Simulation summary

Formula; Theory; Remark; Log10 of the desorption rate constant in s⁻¹ (200 °C); Log10 of the desorption rate constant in s⁻¹ (300 °C); Log10 of the desorption rate constant in s⁻¹ (400 °C)
SiF2 on Mo(110); detailed balance with unit sticking on r2SCAN+rVV10//rev-vdW-DF2; the same calculation in rev-vdW-DF2 missed its lab check on binding energies; -13.4; -8.2; -4.6